{"compound": "amorphous oxide with a metal composition of In:Ga:Zn = 2:3:1", "system": "Ga atom (bonded to 5 O; 2.82 Å from the defect) at interstitial H (charge +1; as a hydroxyl; nearest metals Ga at 2.4 Å, Ga at 2.6 Å, In at 2.7 Å, Ga at 2.8 Å and Ga at 3.0 Å)", "method": "HSE06 on r2SCAN geometries", "remark": "such values missed their lab check; a learned potential made the glass", "nuclear quadrupole coupling constant C_Q of ⁷¹Ga [MHz]": 11.0}
{"compound": "hydroxylated α-Al2O3(0001) surface with 15.3 bridging OH groups per nm²", "system": "band of the bend of CH bonded to two C and Ru (mixed with the skeletal bend at CH bonded to two C and Ru; the 5th highest in wavenumber of 7 such; 3 modes per cell) at the reacting site after the step Ru(chd)(CO)3 → Ru(chd)(CO)2* + CO (chd = 1,3-cyclohexadiene), simulation cell of 1.4 nm²", "method": "r2SCAN+rVV10", "remark": "such values missed their lab check in r2SCAN+rVV10; the product may have lower forms", "intensity-weighted mean harmonic frequency [cm^-1]": 1019}
{"compound": "amorphous indium-zinc oxide (1:3 In:Zn)", "system": "Zn atom (bonded to 5 O; 3.01 Å from the defect) at an O vacancy (charge +2; the missing O was bonded to 4 Zn; nearest metals Zn at 1.8 Å, Zn at 1.9 Å, Zn at 2.0 Å, Zn at 2.1 Å and Zn at 3.0 Å)", "method": "r2SCAN meta-GGA", "remark": "such values missed their lab check; a learned potential made the glass", "⁶⁷Zn quadrupole coupling C_Q (eQV_zz/h) [MHz]": 18.6, "electric-field-gradient (EFG) asymmetry η": 0.36}
{"compound": "bare AlSb(110) surface", "system": "reaction Zn(C2H5)2(g) → ZnC2H5* + C2H5* (dissociative adsorption; ZnC2H5 goes to the Sb atom and C2H5 to the Al atom) at two bonded surface atoms (bare Al and bare Sb), surface supercell of 1.61 nm²", "method": "HSE06-D3(BJ)//r2SCAN+rVV10", "remark": "not checked against measurements", "binding energy before reaction (negative if bound) [eV]": -1.47, "energy of the product relative to the separated reactants [eV]": -1.91}
{"compound": "α-cristobalite SiO2(101) with 4.9 single silanols per nm²", "system": "gain peak (mostly the O-H stretch of hydrogen-bonded OH bonded to Hf) in the infrared difference spectrum (after less before, reacting groups only, field normal to the surface, 20 cm-1 line width) of the step O-Hf(C5H5)2Cl* + H2O → O-Hf(C5H5)2(OH)* + HCl (earlier: HfCp2Cl2 binds at O-H and loses Cl as HCl), 1.6 nm² cell", "method": "r2SCAN+rVV10", "remark": "not checked against measurements; the product may have lower forms", "infrared intensity per cell of a single line as high as the gain peak [km/mol]": 25}
{"compound": "clean Ni(111) single-crystal surface", "system": "ordered monolayer of the alcohol C8H18O (R-OH → RO* + ½ H2, R = octyl), Γ = 4.81 molecules nm⁻², 1/cell", "method": "r2SCAN+rVV10 on rev-vdW-DF2 geometries", "remark": "this kind of calculation missed its lab check; such changes were mostly too negative", "work function shift ΔΦ on coating [eV]": -1.86}
{"compound": "interstitial oxygen in amorphous indium gallium zinc oxide (In:Ga:Zn = 1:2:1)", "method": "HISS", "remark": "a learned potential made the glass; not checked against measurements; it may sooner change its charge at some sites; a lower hop is often missed", "standard deviation over sites of the lowest single-hop barrier (charge -2, the spare oxide ion moves on) [eV]": 0.38}
{"compound": "As vacancy near the interface of pseudomorphic Al0.25Ga0.75As on GaAs(001)", "system": "in the Al0.25Ga0.75As, 7.8 Å away from interface 2, site bonded to 1 aluminum and 3 gallium atoms", "method": "HISS", "remark": "one site in one model; one charge is only metastable; the same calculation in HSE06 missed its lab check", "(+2/+1) charge transition level above the VBM of GaAs [eV]": -0.02}
{"compound": "amorphous oxide with a metal composition of In:Ga:Zn = 3:2:1", "system": "In atom (bonded to 6 O at 2.15 to 2.37 Å), quenched structure 7, no defects", "method": "r2SCAN meta-GGA", "remark": "such values missed their lab check, which had only other elements; a learned potential made the glass", "indium-115 quadrupolar coupling C_Q [MHz]": -68, "electric-field-gradient (EFG) asymmetry η": 0.63}
{"compound": "half-monolayer (2×1) phase of O in triply coordinated sites on Mo(110)", "system": "C atom (bonded to O and Ru, and to 3 Mo of the surface; one of 2 alike) of intact adsorbed tricarbonyl(1,3-cyclohexadiene)ruthenium, surface coverage 0.89 nm⁻²", "method": "RPBE ΔSCF on r2SCAN+rVV10 geometries", "remark": "not checked against measurements; a bond of the surface opens", "core-level C 1s binding-energy shift (relative to C bonded to O and Ru in gaseous Ru(chd)(CO)3, after adding the adsorbate-free surface's work function) [eV]": -3.11}
{"compound": "rutile stannic oxide", "system": "N(O)-N(O) pair, charge +2, spin 1, about C1 symmetry, nucleus: N with 1 N at 1.28 Å and 3 Sn at 2.24 to 2.41 Å, part of the defect, 1.28 Å from the atom with the most spin", "method": "DD-PBE0 on HSE06 geometries", "¹⁴N isotropic hyperfine coupling constant [MHz]": 10.1, "¹⁴N dipolar HFCC A_dip (A∥ = A_iso + 2A_dip) [MHz]": 12.0, "¹⁴N nuclear quadrupole coupling constant [MHz]": 1.16, "spin density integrated over the atom's Voronoi cell [electrons]": 0.755}
{"compound": "IM2 along the aqueous-phase pathway for Si–N bond breaking by the OH⁻ anion in the Si(OH)3-NHSiH3 cluster model of silicon nitride", "system": "1 further explicit water, etchant at 1 mol/L, associative path; at this point: adduct", "method": "B3LYP-D4/C-PCM", "Si–N distance to the leaving group [Å]": 2.098}
{"compound": "reaction RuCl2(CO)3* → RuCl2(CO)2* + CO* on Al-terminated RuAl(100) precovered with 5.6 CH3 per nm²", "system": "A = 1.07 nm²", "method": "r2SCAN+rVV10//rev-vdW-DF2", "remark": "the same calculation in rev-vdW-DF2 missed its lab check on clean surfaces' barriers; the layer rearranges into a higher form than its reference, and a lower one may exist; any barrier to entering the layer is left out", "transition-state energy relative to the gas-phase reactant [eV]": -1.89}
{"compound": "amorphous gallium-zinc oxide (5:1 Ga:Zn)", "system": "O atom (bonded to 3 Ga and 1 Zn; 3.33 Å from the defect) at interstitial H (charge +1; as a hydroxyl; nearest metals Ga at 2.3 Å, Zn at 2.4 Å, Zn at 2.8 Å, Ga at 3.0 Å and Ga at 3.3 Å)", "method": "r2SCAN meta-GGA", "remark": "not checked against measurements; a learned potential made the glass; without the cell's charged background, about 0.2 eV higher per unit of positive charge; with the core hole its sign may differ", "initial-state O 1s binding energy relative to the average for oxygen in the defect-free film [eV]": 0.68, "initial-state oxygen 1s core-electron binding energy minus that of the same atom without the defect [eV]": 0.23}
{"compound": "wurtzite Al0.75Sc0.25N co-doped with Zn (8.33% of cation sites) and Ti (8.33% of cation sites)", "system": "cell relaxed to zero stress, single Al28Sc12Ti4Zn4N48 SQS, all units switched together via the layered hexagonal phase", "method": "HSE06 on r2SCAN+rVV10 geometries", "remark": "not checked against measurements", "ΔE_sw (switching barrier) [meV per formula unit]": 78.0}
{"compound": "wurtzite Zn0.67Mg0.33O:Ge with 4.17% cation-site substitution and 4.17% of cation sites vacant for charge compensation", "system": "cell and ions relaxed to zero stress, single Zn28Mg16Ge2O48 SQS cell", "method": "HSE06 hybrid DFT", "remark": "not checked against measurements", "kt2 (electromechanical coupling) [%]": 13.3}